DFT results

[DFT-PBEsol] KGdS₂ (112̄0) in R3̄m, #166, 6.1 Å film: CBM depth below vacuum = 3.02 eV
[DFT-PBEsol] LiBi in P4/mmm: unit-cell parameter a = 3.331 angstrom, lattice parameter c = 4.164 angstrom, density = 7.762 g cm⁻³, nearest-neighbor distance averaged over all atoms = 3.143 angstrom, shortest interatomic distance = 3.143 angstrom [measured: a = 4.75 Å (L1_0, face-centred tetragonal cell), density = 7.43 g/cm³ (tetragonal, X-ray)]
[hybrid DFT (HSE06)] Ca₅Ag in P4/mmm, #123: D(E) averaged from about 0.2 eV below to about 0.2 eV above EF = 0.865 states/eV per atom
[MACE-MPA-0 (machine-learned potential)] TiCu₃O₄ (010) in Cm, #8, 5.9 Å film: surface energy γ = 0.37 J m⁻²
[SevenNet-0+D3(BJ) (machine-learned potential)] double perovskite MgNd₂TiO₆: bulk modulus B0 = 156 GPa
[DFT (r2SCAN)] Si₄CSn₃ in Cm, #8: unit-cell parameter a = 6.869 angstrom, length of lattice vector b = 3.957 angstrom, lattice parameter c = 13.24 angstrom, density = 4.435 g cm⁻³, nearest-neighbor distance averaged over all atoms = 2.341 angstrom, average distance from C to its 4 nearest neighbors = 2.334 angstrom
[MVS] CsInBiH in P3m1, #156: electron effective mass = 0.09 mₑ
[hybrid DFT (HSE06)] LiSrP in P4/nmm, #129, phosphorus-site selenium, 1 in 16: calculated width of the largest electronic gap close to EF = 1.501 eV, calculated HOMO-LUMO gap = 0.000 eV